First-principles data

compound & symmetry & case & expt. & functional & remark & result \\
\hline
ScHf₂Al₉ & P4/mmm & - & - & HSE06 & - & N(E) within ~0.4 eV of EF 0.317 states/eV per atom \\
SrPdCuGe₂ & I4̄m2 & - & - & r2SCAN+SOC & - & N(E) within ~0.4 eV of EF 0.430 states/eV per atom \\
Be₂SiCN₄ & I4̄ & - & - & HSE06 & - & cell volume per atom 7 Å³/atom \\
RuBiSb (100) & P2₁/c & 11.4 Å film & - & r2SCAN & - & vacuum work function 4.4 eV \\
Mo₃Ga₂B₂ & Immm & - & - & SevenNet-0 (machine-learned potential) & - & Hill shear modulus 55.54 GPa; Young's modulus E in the Hill approximation 154.4 GPa; max. Γ phonon freq. (computed cell) 974.1 cm-1; ν_VRH 0.390; aggregate compressional wave velocity VP 5.984 km/s; transverse sound velocity vt of the polycrystalline aggregate 2.543 km/s \\
Fe₅CoGe₆ & P2/m & tin-for-germanium substitution (next to 2 Co and 4 Fe), 1 in 12 & - & r2SCAN & doubtful: the cells may be in different spin or electronic states, so their differences needn't come from the stated change & substitutional energy 0.1 eV \\
Cs₂HgSnTe₄ (100) & I4̄2m & 13.5 Å film & - & r2SCAN & - & electron affinity 4.0 eV \\
SrAu₂ZnSn & I4̄m2 & neutral tin-on-gold antisite defect, 25-atom cell, from the pure elements & - & r2SCAN+SOC & doubtful: it includes the strain energy of another functional's geometry & formation energy 0.4 eV \\
BaRh₂B₂ & I4/mmm & neutral vacant boron site, 25-atom cell & - & r2SCAN & - & avg. 1NN radial relaxation around the defect (+ outward, − inward) 0.031 angstrom; maximum host-atom displacement 0.060 angstrom \\
InSeO₃F (100) & P1̄ & 8.2 Å film & - & SevenNet-0 (machine-learned potential) & - & surface energy γ 0.3 J/m2 \\
FeB-type TiSi & Pnma & Sb substituting for Ti, 1 in 16 & - & AM05 & - & N(E) within ~0.4 eV of EF 0.488 states/eV per atom \\
YMoN3 & P21/m & (110) surface, 11.9 Å film & - & HSE06 & - & electron affinity 3.7 eV \\
Ga₂AlAs₃ & P2₁ & neutral gallium-on-aluminum antisite defect, 72-atom cell & - & GW (G0W0@PBEsol) & - & calculated maximum gap around the Fermi energy 1.552 eV; calculated energy gap between occupied and unoccupied states 1.552 eV \\
ZrNi4Ag & F-43m & neutral Ag-on-Ni antisite, 24-atom cell, from the pure elements & - & r2SCAN & - & formation energy 1.3 eV \\
LiNbO3-type zinc metatitanate & R3c & scandium-for-zinc substitution, 1 in 8 & - & r2SCAN+rVV10 & doubtful: it includes the strain energy of another functional's geometry & substitutional energy -4.1 eV \\
RbNaCdTe₂ & Cccm & - & - & SevenNet-0 (machine-learned potential) & - & Hill shear modulus 4.82 GPa; Young's modulus E in the Hill approximation 12.57 GPa; ν_VRH 0.303; aggregate compressional wave velocity VP 2.014 km/s; transverse sound velocity vt of the polycrystalline aggregate 1.071 km/s; θD from the mean sound velocity 106.3 K \\
HoIn3 & Pm-3m & Ca substituting for Ho, 1 in 8 & - & SevenNet-0 (machine-learned potential) & - & substitutional energy 0.2 eV \\
MgCd₅HgTe₇ & P1 & - & - & HSE06 & - & unit cell dimension a 4.640 angstrom; b-axis lattice constant 10.34 angstrom; lattice constant c 11.34 angstrom \\
MgCdHg₂S₄ & P4̄m2 & - & - & PBEsol+D3 & doubtful: it includes the strain energy of another functional's geometry & formation energy referenced to the P4̄m2 phases of MgCd₃S₄ and MgHg₃S₄ -0.360 meV/atom \\
LaZnSi & P6₃/mmc & neutral carbon interstitial defect, 36-atom cell, from the pure elements & - & vdW-DF-cx & doubtful: it includes the strain energy of another functional's geometry & formation energy 1.2 eV \\
B5P2AsSb2 & Imm2 & - & - & r2SCAN+SOC & - & calculated bandgap energy 0.6 eV \\
copper antimony disulfide & P1̄ & neutral vacant sulfur site (3-fold site), 32-atom cell & undoped CuSbS2 (Pnma): band gap 1.5 eV & HSE06 & - & calculated maximum gap around the Fermi energy 1.418 eV; calculated energy gap between occupied and unoccupied states 1.418 eV \\
VSiO3 & - & (001) film, about 10 Å thick (on the ordered crystal's own axes), with S for the outermost O & - & HISS & - & largest local spin magnetic moment μ_spin 2.421 μB \\
Bi₂Si₂O₇ & C2/m & - & - & r2SCAN & - & cell volume per atom 14 Å³/atom \\